{"compound": "PdGe/Ge(111) interface", "method": "r2SCAN with HSE06 band edges", "electron barrier [eV]": 0.688, "hole barrier [eV]": -0.0355}
{"compound": "face-centered cubic Au(111)/scheelite ZrGeO4(001)", "method": "r2SCAN+rVV10 with HSE06 band edges", "remark": "this method failed a lab check: a barrier's change between two metals on one substrate", "electron barrier [eV]": 1.86, "hole barrier [eV]": 3.97}